DFT results

Ti$_{3}$Mo$_{2}$ (R$\bar{3}$m, No. 166)
functional: HSE06
remark: doubtful: it includes the strain energy of another functional's geometry
energy of formation: -0.1 eV per atom

TiMoC$_{2}$ (R$\bar{3}$m, No. 166), (10$\bar{1}$0) slab, 4.4-Å-thick slab
functional: N12-SX
work function: 4.3 eV

CaHg$_{2}$ (P6/mmm, No. 191), (11$\bar{2}$0) slab, 4.9-Å-thick slab
functional: HSEsol
calculated band gap: 0.0 eV

Cu$_{2}$TiTe$_{3}$ (P2$_{1}$/m, No. 11), two-dimensional (2D) nanosheet, 2 monolayers
functional: r2SCAN+D3(BJ)
mean distance to the nearest neighbour: 2.588 Å
height between the outermost atoms: 10.48 Å
mean spacing of the layers: 6.800 Å